Computed values

Q: What does r2SCAN give for RuCu4Al10 (space group R-3m) (+2.4% biaxial strain in the (0001) plane)?
A: The DOS near EF (about ±0.4 eV) is 0.329 states/eV per atom.

Q: What does PBE give for AuCuSn2 (space group No. 146)?
A: The DOS near EF (about ±0.4 eV) is 0.370 states/eV per atom.

Task: estimate the PBE result for ZrVPt2Si2 (space group No. 31) (no spin).
Answer: DOS near EF (about ±0.4 eV) 0.627 states/eV per atom and energy relative to the ferromagnetically initialized configuration 91.83 meV per V atom

Task: estimate the TPSS result for Ir3Co (space group No. 65) (+2.25% biaxial strain in the (001) plane).
Answer: DOS near EF (about ±0.4 eV) 1.156 states/eV per atom and highest spin magnetic moment among all atomic sites 1.604 Bohr magnetons

Task: estimate the r2SCAN result for Ru11Pt (space group No. 25) (+0.75% uniaxial strain along [100]).
Answer: DOS near EF (about ±0.4 eV) 0.843 states/eV per atom, strain-induced change in total energy 1.124 meV per atom and uniaxial stress σ (positive in tension) 3.465 GPa

Q: What does PBE give for thiospinel CuIr2S4 (space group Fd-3m) (-1.5% biaxial strain in the (001) plane) (remark: doubtful)?
A: The DOS near EF (about ±0.4 eV) is 0.498 states/eV per atom.

Q: What does PBE give for MoVS4 (space group No. 164) (-0.5% uniaxial strain along [1-100])?
A: The DOS near EF (about ±0.4 eV) is 0.297 states/eV per atom, the spin polarisation in the vicinity of the Fermi level is -15.40 % and the highest spin magnetic moment among all atomic sites is 0.604 Bohr magnetons.

Q: What does rev-vdW-DF2 give for Ga6SbBi5 (space group No. 8) (-1.5% uniaxial strain along [010]) (remark: doubtful)?
A: The DOS near EF (about ±0.4 eV) is 0.103 states/eV per atom.

Q: What does PBE give for La2YTi3O9 (space group P4/mmm) (on the lattice of La2YAl3O9)?
A: The DOS near EF (about ±0.4 eV) is 0.349 states/eV per atom.

Q: What does r2SCAN give for TaWO5 (space group No. 51)?
A: The DOS near EF (about ±0.4 eV) is 0.254 states/eV per atom.

Task: estimate the PBE result for Ti8C5 (space group R-3m).
Answer: DOS near EF (about ±0.4 eV) 0.504 states/eV per atom

Task: estimate the PBEsol result for Cu6SeS5 (space group No. 156) (+4.5% shear strain between [0001] and [1-100]).
Answer: DOS near EF (about ±0.4 eV) 0.317 states/eV per atom, strain-induced change in total energy 0.088 meV per atom and shear stress τ 0.520 GPa

Task: estimate the PBEsol result for MnFe2Ni9 (space group No. 164) (+3% uniaxial strain along [11-20]).
Answer: DOS near EF (about ±0.4 eV) 0.835 states/eV per atom, spin polarisation in the vicinity of the Fermi level -34.68 %, highest spin magnetic moment among all atomic sites 3.111 Bohr magnetons, strain-induced change in total energy 7.687 meV per atom and uniaxial stress σ (positive in tension) 7.206 GPa

Q: What does PBE give for Hf6CN5 (space group No. 12) (-0.8% uniaxial strain along [100])?
A: The DOS near EF (about ±0.4 eV) is 0.267 states/eV per atom, the strain-induced change in total energy is 1.235 meV per atom and the uniaxial stress σ (positive in tension) is -4.081 GPa.

Q: What does PBEsol give for FePt2Ni9 (space group No. 65) (+4.5% biaxial strain in the (001) plane)?
A: The DOS near EF (about ±0.4 eV) is 1.342 states/eV per atom, the spin polarisation in the vicinity of the Fermi level is -59.42 % and the highest spin magnetic moment among all atomic sites is 2.974 Bohr magnetons.

Q: What does LDA+U give for La2Ba2CuO6 (space group No. 139) (on the lattice of Tl2Ba2CuO6)?
A: The DOS near EF (about ±0.4 eV) is 0.122 states/eV per atom.

Task: estimate the PBE result for Mn2AuZn (space group No. 123) (-0.75% uniaxial strain along [001]).
Answer: DOS near EF (about ±0.4 eV) 0.679 states/eV per atom, highest spin magnetic moment among all atomic sites 3.608 Bohr magnetons, strain-induced change in total energy 0.174 meV per atom and uniaxial stress σ (positive in tension) -0.360 GPa

Task: estimate the r2SCAN result for NbTi3O8 (space group No. 21) (remark: doubtful).
Answer: DOS near EF (about ±0.4 eV) 0.325 states/eV per atom

Q: What does r2SCAN give for Nb3Al3C5 (space group No. 194) (on the lattice of Hf3Al3C5)?
A: The DOS near EF (about ±0.4 eV) is 0.317 states/eV per atom.

Q: What does PBE give for Si3CGe2 (space group No. 8)?
A: The DOS near EF (about ±0.4 eV) is 0.138 states/eV per atom.

Q: What does LDA give for La3BiAl2O9 (space group No. 123) (remark: doubtful)?
A: The DOS near EF (about ±0.4 eV) is 0.292 states/eV per atom.

Q: What does revPBE give for Ti2Al3C4 (space group P63/mmc)?
A: The DOS near EF (about ±0.4 eV) is 0.163 states/eV per atom.

Task: estimate the PBE result for PdRuFe4 (space group No. 67) (-1.2% biaxial strain in the (001) plane).
Answer: DOS near EF (about ±0.4 eV) 0.982 states/eV per atom, spin polarisation in the vicinity of the Fermi level -14.75 %, highest spin magnetic moment among all atomic sites 2.722 Bohr magnetons and average in-plane normal stress (+ tensile, − compressive) -4.581 GPa

Q: What does GFN1-xTB (tight binding) give for NbWSe4 (space group No. 164) (-2.4% biaxial strain in the (0001) plane)?
A: The DOS near EF (about ±0.4 eV) is 0.617 states/eV per atom, the strain-induced change in total energy is 9.635 meV per atom and the average in-plane normal stress (+ tensile, − compressive) is -3.668 GPa.